First-principles data

formula, symmetry, system, functional, remark, result
Ca2TiPtO6, I4/m, -, PBEsol, doubtful, "relative permittivity εr (electronic contribution, averaged over directions) 7.203; long-wavelength index of refraction (isotropic average) 2.684"
Ru5Cu, "P-62m, No. 189", -, PET-MAD-S 1.6 (machine-learned potential), -, formation enthalpy 0.11 eV/atom
SrLaNaSSe2, "Cmcm, No. 63", -, PET-OMAD-S (machine-learned potential), without LO-TO splitting, highest optical phonon frequency at Γ 283 cm⁻¹
antiperovskite Mg3NBi, -, at 10 GPa, LDA, -, cell volume per atom 15.1 Å³/atom
ScNi4Pb, "Cmmm, No. 65", constrained to the ScNi4Ga lattice, HSE03, -, "near-Fermi-level density of states (DOS, window half-width ≈ 0.2 eV) 0.566 states/eV per atom"
wolframite-type magnesium molybdate, -, -, rVV10, doubtful, hole effective mass (harmonic mean over directions) 3.021 m_0
ZrTa2Rh9, "P-3m1, No. 164", -, HSE03, -, "near-Fermi-level density of states (DOS, window half-width ≈ 0.4 eV) 0.455 states/eV per atom"
NbAu4, "C2/m, No. 12", -, HISS, -, cell volume per atom 17.2 Å³/atom
ScPt2Pb, Fm-3m, on the lattice of ScCo2Pb, HSE06, -, "near-Fermi-level density of states (DOS, window half-width ≈ 0.2 eV) 0.378 states/eV per atom; Fermi-surface average of vF 8.131 10⁵ m/s"
Hg3SSe2, "Cc, No. 9", -, PET-MAD-S 1.6 (machine-learned potential), -, compression modulus 49 GPa
VMnAl2, F-43m, -, r2SCAN, without LO-TO splitting, highest optical phonon frequency at Γ 431 cm⁻¹
monoclinic BaBiO3, C2/m, -, HSE12s, -, calculated bandgap energy 1.06 eV
CaHgBr2, "R-3m, No. 166", -, MS-PBEl, doubtful: it relaxed to a cell whose proportions differ from the given one's by over 8%, cell volume per atom 52.4 Å³/atom
nitratine (nitrate of soda), "R-3c, No. 167", -, HSE06, -, calculated min. direct gap 5.492 eV
AgTlTe, "Pnma, No. 62", -, HSE06, -, calculated bandgap energy 1.17 eV
TaZr2MoP4, "Pmm2, No. 25", constrained to the TaNb2MoP4 lattice, r2SCAN+D3(BJ)-ATM, -, "near-Fermi-level density of states (DOS, window half-width ≈ 0.2 eV) 0.554 states/eV per atom"
Nb2C, P-3m1, +2.4% biaxial strain in the (10-10) plane, SevenNet-0 (machine-learned potential), -, strain energy 14.12 meV per atom; mean in-plane normal stress in the tension-positive convention 6.553 GPa
ordered Zn0.75Hg0.25Se0.5S0.25Te0.25, "Pm, No. 6", -, PET-OMat-S (machine-learned potential), -, compression modulus 49 GPa
Co2Ga2Ge, "P-3m1, No. 164", -, PBEsol, -, "near-Fermi-level density of states (DOS, window half-width ≈ 0.2 eV) 0.652 states/eV per atom; Voigt–Reuss–Hill shear modulus 79.83 GPa; modulus of elasticity (Hill average) 206.0 GPa; elastic constant C11 269.2 GPa; elastic constant C12 122.9 GPa; elastic constant C13 95.57 GPa"
Pb6S3SeTe2, "C2/m, No. 12", +1.8% [010]/[100] shear strain, r2SCAN, without LO-TO splitting, highest optical phonon frequency at Γ 187 cm⁻¹
CaPdGa2Si, "I4mm, No. 107", -, LDA, -, cell volume per atom 17.8 Å³/atom
HgHfF6, "R-3, No. 148", -, r2SCAN, doubtful: it relaxed to a cell whose proportions differ from the given one's by over 8%, θD^el 158.6 K
Hf3NiN, "Cmcm, No. 63", -, AM05, -, cell volume per atom 15.1 Å³/atom
K2AgSbO4, "I-4, No. 82", under biaxial strain of +1% in the (001) plane, DD-r2SCANH, -, calculated bandgap energy 3.88 eV